DFT results

## Pd5Mn (P-62m, no. 189)
SevenNet-0 (machine-learned potential) results
remark: not the ground state
GH: 33.69 GPa
E_Hill: 93.72 GPa
C11: 195.8 GPa
C12: 133.7 GPa
C13: 102.5 GPa
C33: 222.0 GPa

## GaIn4P5 (I-4, no. 82), -4.5% uniaxial deformation along [100]
DFT-HSE06 results
remark: without LO-TO splitting
highest-frequency Γ mode without LO–TO splitting: 365 1/cm